DFT results

formula & space group & case & method & net spin moment [μ_B/atom] \\
\hline
Al$_{3}$Fe$_{4}$ (001) & I4/mmm, tetragonal & 9.8 Å thick layer & r2SCAN meta-GGA & 1.3 \\
Co$_{4}$Ga$_{3}$Ge (110) & P4/mmm, tetragonal & 10.0 Å thick layer & DFT (PBEsol) & 0.0 \\